Calculated properties

WS2 (dopant: Ta, doping density: 10^20.7/cm³, growth: 1100 °C at anion share 0.9) by VASP (PBEsol with hybrid band edges) (remark: an upper limit) => log₁₀(compensating charge density/cm⁻³) 12
Cu2O, doped with 10^16.7 cm⁻³ Mg, grown at 1100 °C with anion share 1 and 10^−2 bar of hydrogen, annealed at 775 °C by VASP (PBEsol with hybrid band edges) (remark: hydrogen from H2 or its compound with the anion, whichever gives it the lower chemical potential) => log₁₀(compensating charge density/cm⁻³) 19.83